Computed values

Formula	Space group	System	Theory	Rise of the phonon-limited resistivity with temperature at 300 K in r2SCAN, with any correction for spin-orbit coupling [% per K]
HfCu₄Si₂	P4₂/mnm, no. 136	-	Ziman's formula (on r2SCAN's electron-phonon coupling, with PBEsol's spin-orbit correction)	0.376
Pt3Sn2Bi	Cmcm	-	Ziman's formula (on r2SCAN's electron-phonon coupling, with PBEsol's spin-orbit correction)	0.342
TiW₂Tc	F4̄3m, no. 216	spin-orbit: if heavy	Ziman's formula (on r2SCAN's electron-phonon coupling, with PBEsol's spin-orbit correction)	0.384
ScHfN₂	I4₁/amd, no. 141	spin-orbit: if heavy	Ziman's formula (on r2SCAN's electron-phonon coupling, with PBEsol's spin-orbit correction)	0.476
PtTe	R3̄m, no. 166	spin-orbit: if heavy	Ziman's formula (on r2SCAN's electron-phonon coupling, with PBEsol's spin-orbit correction)	0.347
Na₂ScIn₃Te₆	P3̄m1, no. 164	spin-orbit: if heavy	Ziman's formula (on r2SCAN's electron-phonon coupling, with PBEsol's spin-orbit correction)	0.341
HfSiAs	P4/nmm, no. 129	spin-orbit: if heavy	Ziman's formula (on r2SCAN's electron-phonon coupling, with PBEsol's spin-orbit correction)	0.376
NaBaCu₂Sb₂	P3̄m1, no. 164	spin-orbit: if heavy	Ziman's formula (on r2SCAN's electron-phonon coupling, with PBEsol's spin-orbit correction)	0.349
RhPd₂Sn₄	R3̄m, no. 166	spin-orbit: if heavy	Ziman's formula (on r2SCAN's electron-phonon coupling, with PBEsol's spin-orbit correction)	0.346